First-principles data

orthorhombic Ga3P2Sb [Imm2], (010) surface, film thickness 12.2 Å | GGA-PBEsol | EA: 4.14 eV
trigonal HfSSe [P3m1], sheet, 2 monolayers | HSE06@PBE (remark: doubtful: the k-mesh, or the interpolation on it, may be too coarse) | EA: 4.69 eV
tetragonal Ti2CO2 [I-4m2], sheet, layer count 1 | PBE+D3(BJ) | EA: 5.72 eV
Cs2HfCl6 [Fm-3m], (111) surface, 11.9 Å film | HSE06@PBE | EA: 1.95 eV
hafnium diselenide, sheet | GGA-PBE | EA: 4.94 eV
trigonal ordered Mg0.25Cd0.25Zn0.5S [P3m1], (11-20) surface, film thickness 7.9 Å | GGA-PBE | EA: 3.77 eV
trigonal lithium zirconium nitride [P-3m1], (10-11) surface, film thickness 7.5 Å | GGA-PBEsol | EA: 2.42 eV
baddeleyite-type titanium dioxide [P2_1/c], (100) surface, film thickness 9.4 Å | HSEsol | EA: 4.94 eV [experimental value: TiO2 (rutile, P42/mnm): electron affinity = 3.9 eV (approximate)]
ZrSn2S6, sheet | SCAN | EA: 5.67 eV
Al5GaN6, (10-10) film, about 9 Å thick ({11-20} on the underlying hexagonal axes) | GGA-PBEsol | EA: 3.07 eV
tetragonal CdTeMoO6 [P-42_1m], sheet, layer count 1 | r2SCAN+D3(BJ) | EA: 4.69 eV
α-molybdenum trioxide [Pnma], sheet, 2 monolayers | rev-vdW-DF2 | EA: 6.99 eV [experimental value: MoO3 (Pnma): electron affinity = 6.4 eV]